[r²SCAN+U shifted to the HSE06 gap] NaPbMnO4 [Imma]: refractive index n_a at 589 nm = 2.28, RI at 589 nm (along b) = 2.22, n_c(589 nm) = 2.06
[r²SCAN+U shifted to the HSE06 gap] Sr3NiOs2O9 [P-3m1]: refractive index for 589 nm light polarised normal to the c axis = 2.81, n_c(589 nm) = 2.76
[r²SCAN+rVV10 shifted to the HSE06 gap] Au2PbCl8 [I422]: refractive index for 589 nm light polarised normal to the c axis = 2.28, n_c(589 nm) = 2.51
[r²SCAN shifted to the HSE06 gap] Cu3K3P2 [R-3m]: refractive index for 589 nm light polarised normal to the c axis = 3.60, n_c(589 nm) = 2.70